Simulation summary

Crystal	System	Functional	Remark	Result
Pca2_1 HfO2 (111) slab in vacuum (5 cation layers)	polar along c, each face carrying 1 × 2 Cl in place of 1 O per 45 Å²	r2SCAN+rVV10	the same calculation in HSE06 missed its lab check; the k-mesh can miss a band edge	bulk-referenced IP on the positive side of the polarization 7.15 eV; bulk-based ionization potential (IP) of the negative polar face 9.20 eV
wurtzite GaN with 8.33% Zn and 8.33% Ti on the cation sublattice	(0001) growth plane, 0% biaxial strain, disorder represented by a single quasi-random Ga40Zn4Ti4N48 supercell	r2SCAN+rVV10	-	mass density 5.919 g/cc; effective polar phonon frequency perpendicular to c 542 cm-1; ω_eff,∥ of the polar phonons (∥ c) 504 cm-1
gas-phase dissociative electron attachment e⁻ + Al(NMe2) → Al⁻ + NMe2	-	PBE0-D3(BJ)//ωB97X-D3(BJ)	not checked against measurements	thermochemical onset at 0 K 3.09 eV
MoOI4* → MoI4* + O* on the Si-terminated (10-11) surface of hexagonal MoSi2	-	rev-vdW-DF2	this method puts whole depositions too far uphill; the surface itself rearranges	reaction energy relative to isolated adsorbed species, without coadsorbate interactions -0.65 eV